Simulation summary

- YSc2In2N5 (I4/mmm): DFT (r2SCAN) calculated band gap E_g 1.0 eV
- Ag4Zn5Al(110) surface (P4/mmm), film 5.9 angstroms in thickness: hybrid DFT (HSE06) calculated band gap E_g 0.0 eV
- IrGe(110) surface (Pnma), film 9.0 angstroms in thickness: DFT (r2SCAN) calculated band gap E_g 0.0 eV; vs expt.: bulk IrGe (B13, MnP type, Pnma): band gap = 0 eV (a metal, no gap)
- Ca4AuSnN2 (Amm2), (010) surface, 3.5 Å film: HSEsol calculated band gap E_g 0.0 eV
- La4PdAg3(110) surface (P4/mmm), film 7.9 angstroms in thickness: hybrid DFT (HSE06) calculated band gap E_g 0.0 eV
- BaSrCd2Cr4O16 (P-4m2): DFT (PBEsol) calculated band gap E_g 2.2 eV
- Ir3Fe4 (I4/mmm): GAM calculated band gap E_g 0.0 eV
- IrBiO4 (P21/c): hybrid DFT (HSE06) calculated band gap E_g 0.0 eV
- MgCdZn2O4 (I-4m2): HSEsol calculated band gap E_g 1.7 eV
- Ni3AsS, (010)-oriented slab, thickness: approx. 13 Å, indexing: ordered cell, substitution: Te for outermost S: DFT (PBEsol) calculated band gap E_g 0.0 eV
- Cs2RbAsF6(110) surface (Fm-3m), film 6.6 angstroms in thickness: hybrid DFT (HSE06) calculated band gap E_g 5.1 eV
- Pd8InGa2(001) surface (Immm), film 12.1 angstroms in thickness: DFT (r2SCAN) calculated band gap E_g 0.0 eV
- MgHgTe2 (Pmn21), (100) surface, 4.6 Å film: DFT (r2SCAN) calculated band gap E_g 2.3 eV
- Sc4PtNi2Au(11-20) surface (R-3m), film 4.6 angstroms in thickness: hybrid DFT (HSE06) calculated band gap E_g 0.0 eV
- Zr2PtSi2 (P4/mbm), (100) surface, 9.5 Å film: HISS+SOC calculated band gap E_g 0.0 eV
- MgBeSe2 (P3m1), (11-20) surface, 11.6 Å film: PBEsol+D3(BJ) calculated band gap E_g 2.9 eV
- CuGaGe3 (P3121): DFT (PBEsol) calculated band gap E_g 0.0 eV
- KIrF6(11-20) surface (R-3m), film 3.8 angstroms in thickness: hybrid DFT (HSE06) calculated band gap E_g 1.9 eV
- BaCa3Ge2(110) surface (Pmc21), film 8.6 angstroms in thickness: HISS+SOC calculated band gap E_g 0.5 eV
- Y5Ag (P4/mmm): DFT (LDA) calculated band gap E_g 0.0 eV
- ScTiN(100) surface (Pnma), film 10.6 angstroms in thickness: DFT (PBEsol) calculated band gap E_g 0.0 eV
- TiW2NbO8(100) surface (Cmm2), film 10.1 angstroms in thickness: hybrid DFT (HSE06) calculated band gap E_g 0.0 eV
- TiCoNiZn(100) surface (I-4m2), film 5.8 angstroms in thickness: DFT (PBEsol) calculated band gap E_g 0.0 eV
- BaYAgTe3 (Cmcm): hybrid DFT (HSE06) calculated band gap E_g 1.4 eV
- SiSn(001) surface (Fmmm), 11.0 Å thick hydrogen-passivated film: HSE12s calculated band gap E_g 0.4 eV
- Al3PAs2(100) surface (C2), film 17.8 angstroms in thickness: hybrid DFT (HSE06) calculated band gap E_g 1.6 eV
- BeCN2 (I-4m2): hybrid DFT (HSE06) calculated band gap E_g 5.1 eV
- V2Ni3 (Cmcm): PBEsol+SOC calculated band gap E_g 0.0 eV
- PtSn2V2Se10 (Cm), two-dimensional crystal, number of layers: 2: r2SCAN+rVV10 (remark: not the ground state) calculated band gap E_g 0.0 eV
- In4P3Sb, (11-20)-oriented slab, ≈11-Å-thick layer, film plane {110} in the underlying cubic frame, outermost Sb exchanged for Bi: HSE12s calculated band gap E_g 1.2 eV
- CdZn2STe2 (I-4m2): hybrid DFT (HSE06) calculated band gap E_g 1.7 eV
- VPtB(001) surface (Cmcm), film 4.4 angstroms in thickness: hybrid DFT (HSE06) calculated band gap E_g 0.0 eV